DFT results

With r²SCAN+U, we obtain for the (001) face of inverse spinel NiGa2O4 in P4_122 (outermost layer half a plane of Ga, subsurface NiGaO4, from the bulk band edges) an E_vac − E_CBM of 3.7 eV.
With DFT-r2SCAN, we obtain for the (0001) surface of CeNiAs in P-6m2 (ending in half a plane of Ce over NiAs) an isotropic part of the surface stress tensor (positive for tension) of -0.6 N/m.
Calculations on the (100) surface of Sc2RuAg3 in P4/mmm (ending in half a plane of Sc2Ag over RuAg2) with DFT-r2SCAN yield a vertical relaxation of surface scandium (negative towards the centre of the slab) of -0.23 Å and a vertical relaxation of surface silver (negative towards the centre of the slab) of -0.12 Å.
Calculations on the (100) face of La6Mg23Sb in Fm-3m (outermost layer 4 Mg, subsurface La) with DFT-r2SCAN yield a work function Φ of 3.5 eV.
With DFT-HSE06, we obtain for a scandium interstitial in pyrochlore Sc2Si2O7 in Fd-3m (remark: further charges may be stable) a charge-state transition level (3+/2+) referenced to the VBM of 3.90 eV, a charge-state transition level (3+/2+) under the CBM of 1.78 eV, a charge-state transition level (2+/+) referenced to the VBM of 4.18 eV, a charge-state transition level (2+/+) under the CBM of 1.50 eV, a charge-state transition level (+/0) referenced to the VBM of 5.20 eV and a charge-state transition level (+/0) under the CBM of 0.47 eV.
Calculations on the (101) face of CaSc4Pd5 in P4/mmm (outermost layer half a plane of CaPd, subsurface ScPd) with DFT-r2SCAN yield an isotropic part of the surface stress tensor (positive for tension) of 0.6 N/m.
Calculations on the (100) surface of BaSr3Ti4O12 in I4mm (ending in Ti4O8 over BaSr3O4, from the bulk band edges) with DFT-HSE06 yield an ionization energy of 7.2 eV.
With r²SCAN with HSE06 band edges, we obtain for a carbon-on-oxygen substitution in Ag2CdO4 in I4_1/a a no. of unpaired electrons for defect charge +1 of 1, a no. of unpaired electrons for defect charge 0 of 2 and a no. of unpaired electrons for defect charge -1 of 1.
Calculations on a configurationally random alloy of CuSc0.1Al0.9O2 in P6_3/mmc with DFT-r2SCAN yield a mean nearest-neighbor Al–O bond distance of 1.91 Å and a mean nearest-neighbor Sc–O bond distance of 2.06 Å.
Calculations on F on S's site in Mg6SeS5 in C2/m (site 4h at 0 0.17 0.5) with r²SCAN with HSE06 band edges (remark: further charges may be stable) yield a charge-state transition level (+/-) referenced to the VBM of 3.51 eV and a charge-state transition level (+/-) under the CBM of 0.03 eV.
Calculations on the (100) surface of CrV3O9 in C2/c (ending in half a plane of Cr over O) with r²SCAN+U yield a calculated surface electronic gap of 1.34 eV.
Calculations on C on Si's site next to interstitial H in α-quartz SiO2 in P3221 with DFT-HSE06 (remark: some electrons of C_Si(-2) may be the host's own; the host may rearrange around C_Si(-2)) yield an association energy (positive means attraction) for n-type limit, E_F = E_c of 1.20 eV.
Calculations on the tellurium vacancy in AgMg2InTe4 in I-42m with DD-RSH-CAM yield a charge-state transition level (2+/0) referenced to the VBM of 1.06 eV, a charge-state transition level (2+/0) under the CBM of 1.47 eV, a charge-state transition level (0/-) referenced to the VBM of 2.34 eV, a charge-state transition level (0/-) under the CBM of 0.19 eV, a charge-state transition level (-/2-) referenced to the VBM of 2.44 eV and a charge-state transition level (-/2-) under the CBM of 0.09 eV.
With r²SCAN+U, we obtain for the (10-1) surface of Y2NiMnO6 in P21/c (ending in O over O and O) a calculated surface electronic gap of 1.26 eV.
Calculations on a nitrogen interstitial in Hf3O3N2 in Cm with r²SCAN with HSE06 band edges yield a full width at half maximum of the emission band at 300 K for electron capture at charge 0 of 0.71 eV.
With DFT-HSE06, we obtain for the (132) face of ZnBe2S3 in Fdd2 (outermost layer ZnBe2S3, subsurface ZnBe2S3, from the bulk band edges) an ionization energy of 7.0 eV.